First-principles data

crystal	space group	system	method	result
In5AlAs4Sb2	P3m1	neutral V(In) center (site 2 of 5), 36-atom host supercell	PBEsol	theoretical gap between filled and empty levels 0.000 eV
Rh2S3	Pbcn	P substituting for S (site 1 of 2), 1 in 24	r2SCAN+rVV10	substitution energy 0.70 eV